SrCaSi in F-43m, neutral Si vacancy, 24 atoms/cell; DFT (LDA) (remark: doubtful); net spin moment of the cell: 0.264 μB; largest spin moment on one atom: 0.004 μB
Cd3Se2Te(010) surface in Imm2, 13.2 Å slab; MACE-MPA-0 (machine-learned potential); surface energy: 0.25 J/m²
Sr3AsBi in Pmmn; DFT-r2SCAN; formation energy: -1.24 eV per atom
VFeNiZn3 in I4/mmm; DFT-r2SCAN (remark: doubtful); magnetic moment: 0.47 μB per atom
Mg6CrMnO8 in P4/mmm, neutral O vacancy (next to 4 Mg and 2 Mn), 32 atoms/cell; DFT-r2SCAN; mean outward shift of the defect site's first shell of neighbours: -0.036 Å; largest shift of a host atom: 0.235 Å
NbSn2S6 in R-3, two-dimensional (2D) nanosheet, 1-layer; rVV10; cleavage energy: 0.36 J/m²
9R-BaRuO3 in R-3m, As substituting for Ru (site 2 of 2), 1 in 6; DFT-HSE06; density of states within about 0.4 eV of the Fermi level: 0.301 states/eV per atom
KCu2NbSe4 in Pm, substitutional As on the Se site (next to 1 Cu and 1 Nb), 1 out of 16; DFT-r2SCAN; net spin moment of the cell: 1 μB; largest spin moment on one atom: 0.274 μB